Calculated properties

tetragonal (P42/nmc) HfO2 with Sn on 6.25% of the cation sites, clamped to the polar phase's (001) plane at -2% biaxial strain, in its own lowest orientation, one quasi-random Hf30Sn2O64 cell / LDA (remark: not checked against measurements; the tetragonal cell is distorted, and is tetragonal only on average) / shortest edge of the pseudocubic cell: 4.878 Å / middle edge of the pseudocubic cell: 5.082 Å / longest edge of the pseudocubic cell: 5.182 Å
Ag(111)-supported Cu4 cluster, no chemical reaction with the support / r2SCAN+rVV10 (remark: this method missed its lab check) / energy of the heaped or upright form less the flat-lying form: 0.46 eV
cubic gold in Fm-3m, free-standing [111] nanowire (d = 0.77 nm), 19 atoms per unit cell / PBEsol + non-self-consistent spin-orbit coupling on rescaled r2SCAN geometries (remark: partly reconstructed from the ideal cut) / density of states at the Fermi level: 0.372 states/(eV atom)
amorphous Al<sub>2</sub>O<sub>3</sub> surface with an OH density of 7.2 nm⁻², reaction Si(nPr)Cl3 → SiC3H7Cl2* + Cl* (Si(nPr)Cl3 = trichloro(propyl)silane), A = 1.11 nm² per cell / HSE06-D3(BJ)//r2SCAN+rVV10 (remark: not checked against measurements; one patch of a glass that a learned potential made; other bonds change too; the slab has a lower form) / reaction energy (from the separated reactants to the adsorbed products, with the surface annealed): -1.67 eV
C<sub>2</sub>H<sub>6</sub>(a) → C<sub>2</sub>H<sub>5</sub>(a) + H(a) on the Mo(321) facet / harmonic transition-state theory on r2SCAN+rVV10//rev-vdW-DF2 (remark: the same calculation in rev-vdW-DF2 missed its lab check on barriers) / log10 of the forward rate constant in s⁻¹ (200 °C): 8.7 / log10 of the forward rate constant in s⁻¹ (300 °C): 9.3 / log10 of the forward rate constant in s⁻¹ (400 °C): 9.6 / log10 of the backward rate constant in s⁻¹ (300 °C, per site at unit coverages): -0.1 / log10 of the reaction probability per collision from the gas (300 °C): -1.2
(-111)-oriented monoclinic HfO<sub>2</sub> after surface hydroxylation (2.3 × 10¹⁴ terminal and 2.3 × 10¹⁴ bridging OH groups/cm²), O atom (in C2H6HfO2; bonded to C and Hf) of the adsorbed product of the step O-H* + O-Hf(OMe)3* → (O)2Hf(OMe)2* + MeOH (earlier: Hf(OMe)4 monomer binds at O-H and loses OMe as MeOH), adsorbate coverage of 0.76 per nm² / HSE06 ΔSCF on r2SCAN+rVV10 geometries (remark: not checked against measurements; the product may have lower forms) / core-level O 1s binding-energy shift (relative to O bonded to C and Hf in gaseous Hf(OMe)4): -0.23 eV
the gas-phase dissociative electron attachment e⁻ + NHBr → NBr + H⁻ / r2SCAN-D4//ωB97X-D3(BJ) (remark: not checked against measurements) / thermochemical threshold energy at 0 K: 2.62 eV
diffusion of the N vacancy along the (10-11) twin boundary in WC-type TaN / RPBE (remark: not checked against measurements) / migration barrier (along [1-210]): 1.85 eV / migration barrier (along [10-1-2]): 3.46 eV / migration barrier in the easiest direction minus the bulk's: -1.92 eV / migration barrier in the easiest direction minus the bulk's, plus the segregation energy: -3.14 eV
clean Si(001)-(2×1) surface, reaction PH3(g) → PH2* + H* (dissociative adsorption; PH2 goes to the Si atom and H to the P atom) at the two atoms of one dimer (bare Si and bare P), A = 2.36 nm² per surface cell / rev-vdW-DF2//r2SCAN+rVV10 (remark: r2SCAN+rVV10 missed its lab check on barriers; a lower path may exist) / transition-state energy (relative to the separated reactants): -0.09 eV / reverse barrier: 1.32 eV
the reaction WO2Cl2* + Zn* → WO2Cl* + ZnCl* on W(110) / harmonic transition-state theory on rev-vdW-DF2 (remark: this method missed its lab check on barriers; a pose with a barely broken bond is lower; only an estimate, as no saddle converged) / log10 of the forward rate constant in s⁻¹ (200 °C, per site at unit coverages): 10.0 / log10 of the forward rate constant in s⁻¹ (300 °C, per site at unit coverages): 10.4 / log10 of the forward rate constant in s⁻¹ (400 °C, per site at unit coverages): 10.7
wurtzite cadmium sulfide, Ge replacing Cd (Ge<sub>Cd</sub>) / r2SCAN+rVV10 / distance from the Ge atom to its nearest neighbour, S (charge +2): 2.25 Å / displacement of the Ge atom from the lattice site (charge +2): 0.01 Å
quartz (silica) in P3<sub>2</sub>21, complex formed by P replacing Si and an O vacancy (P<sub>Si</sub>–V<sub>O</sub>), spin magnetic moments of 0 and 1 μB in charge states +1 and 0, respectively, metastable in charge state 0 / r2SCAN (remark: this method missed its lab check) / transition level above valence band (+1/0): 4.60 eV / transition level below conduction band (+1/0): 2.01 eV